Calculated properties

With r2SCAN, we obtain for PdAg2F5 (space group Immm) (remark: without LO-TO splitting) a highest optical phonon frequency at Γ of 524 cm-1.
Calculations on Mg4V2O9 (space group P-3c1) with r2SCAN yield an εs of 16.4.
Calculations on AlZnAsSe (space group R3m) (at a temperature of 600 K) with r2SCAN yield a grain-interior phonon thermal conductivity parallel to a at 100 nm grain size of 5.6 W/m·K, a phonon thermal conductivity in the b direction inside one 100 nm grain of 5.6 W/m·K and a c-axis lattice thermal conductivity of a single 100 nm grain of 3.7 W/m·K.
Calculations on Ga3OsTb (space group Pm-3m) with r2SCAN yield a ħω_ph at 50% of cumulative ρ(77 K) of 12 meV.
Calculations on hole-type charge carriers in Ga6Sr5O14 (space group P21/c) with r²SCAN with spin–orbit coupling (remark: The holes are so heavy that they may hop rather than move in bands, which the calculation assumes) yield a peak τ-scaled power factor σS²/τ at 300 K of 3.6 ×10¹⁰ W/(m K² s), a peak τ-scaled power factor σS²/τ at 600 K of 3.3 ×10¹⁰ W/(m K² s) and a peak τ-scaled power factor σS²/τ at 900 K of 3.4 ×10¹⁰ W/(m K² s).
With HSE06, we obtain for the Se 3d5/2 core level of γ-GaSe (space group R3m) a binding energy below the valence band edge of 53.48 eV.
Calculations on W2ScAgO8 (space group C2/c) (at a temperature of 300 K) with r2SCAN yield a grain-interior phonon thermal conductivity parallel to a at 100 nm grain size of 2.6 W/m·K, a phonon thermal conductivity in the b direction inside one 100 nm grain of 1.8 W/m·K and a c-axis lattice thermal conductivity of a single 100 nm grain of 4.0 W/m·K.
Calculations on InHf2P3O12 (space group R-3c) with r2SCAN yield an isochoric specific heat capacity (298 K) of 0.399 kJ/(kg K).
With r²SCAN with spin–orbit coupling, we obtain for holes in AgAsS (space group Pnma) (remark: The undoped crystal's own electrons and holes change the coefficient by 10 μV/K or more up to 10¹⁸ per cm³ at 300 K, up to 10¹⁹ at 600 K and up to 10²⁰ at 900 K, and the second set's often at heavier doping and lower temperature too. Those values, of which some even have their sign reversed, hang on the gap, and on giving electrons and holes the same relaxation time. r2SCAN usually makes a gap too narrow. HSE06 gives these bands a gap of 0.60 eV) a maximum PF/τ at 300 K with a Seebeck coefficient of at least 100 μV/K in magnitude of 3.2 ×10¹⁰ W/(m K² s) and a maximum PF/τ at 600 K with a Seebeck coefficient of at least 100 μV/K in magnitude of 8.5 ×10¹⁰ W/(m K² s).
Calculations on hole-type charge carriers in HfCs2F6 (space group P-3m1) with HSE06 with spin–orbit coupling (remark: The holes are so heavy that they may hop rather than move in bands, which the calculation assumes) yield a 900 K Seebeck coefficient when doped to 1e+18 carriers per cubic centimeter of 926 μV/K, a 900 K Seebeck coefficient when doped to 1e+19 carriers per cubic centimeter of 728 μV/K, a 900 K Seebeck coefficient when doped to 1e+20 carriers per cubic centimeter of 529 μV/K and a 900 K Seebeck coefficient when doped to 1e+21 carriers per cubic centimeter of 332 μV/K.
Calculations on the O 1s core level of Ba2InNbO6 (space group Fm-3m) (reference: IrO2, in space group 136) with r2SCAN yield a binding energy below the valence band edge of 527.60 eV, a binding energy shift ΔEB of -2.40 eV, a core-level shift in the initial-state approximation of -3.66 eV and a final-state screening contribution to the chemical shift of 1.26 eV.
With r²SCAN+rVV10, we obtain for AuTe2Cl (space group Cmcm) a nearest-neighbour bond length d(Au–Te) of 2.69 Å and a nearest-neighbour bond length d(Au–Cl) of 3.00 Å.